DFT results

An O atom (bonded to 2 In and 1 Ga at 1.81 to 2.14 Å) in InGaZnO₄ (amorphous, quench rate = 270 K/ps) (undefected host, quenched structure no. 6) was studied in LAK on r2SCAN geometries (remark: such values missed their lab check; a learned potential made the glass), where its quadrupole coupling C_Q of ¹⁷O equals 4.42 MHz.
Within r2SCAN, the N(O) defect in α-quartz O₂Si (space group P3₂21) (charge 0, C1 symmetry, atom: the defect's N, with 2 Si as neighbours) is found to have a bond angle Si-N-Si of 136 degrees.